First-principles data

Calculations on CaSiO$_{2}$(OH)$_{2}$ (Cc, no. 9) with r²SCAN+rVV10, with faces that PET-OMat relaxed and DFT didn't yield an energy of formation for a particle size of 5 nm, from surface slabs optimised solely by an ML potential of -2.436 eV per atom.